Simulation summary

Within DFT-PBEsol, CuAl3 (P4/mmm) (remark: doubtful) is found to have an average electron speed at the Fermi level of 10.25 10⁵ m/s.
A freestanding sheet of Sn3GeSSe7 (-1% biaxial strain in its plane) was studied in DFT-PBE, where its computed bandgap equals 0.47 eV.
Within DFT-PBEsol, MgZnO2 (I-42d) (+0.5% biaxial strain in the (100) plane) is found to have a c of 9.238 Å, a theoretical density of 4.253 g/cm³, a ⟨dNN⟩ of 1.973 Å, a shortest Zn nearest-neighbour distance of 1.982 Å, a longest Zn–X distance (X = first-shell neighbor) of 1.983 Å and a strain along the (100) plane normal of -0.787 %.
Within rev-vdW-DF2, Ti4VN5 (Immm) (remark: doubtful: it includes the strain energy of another functional's geometry) is found to have an enthalpy of formation of -1.79 eV per atom.